Simulation summary

## Co$_4$CuSe$_8$ [F$\bar{4}$3m, No. 216], (001)-oriented surface, thickness t = 9.8 Å
HSE results
work function: 5.90 eV

## ZrPt$_2$Si$_2$ [P4/nmm, No. 129], (100)-oriented surface, thickness t = 5.8 Å
HSE results
work function: 4.78 eV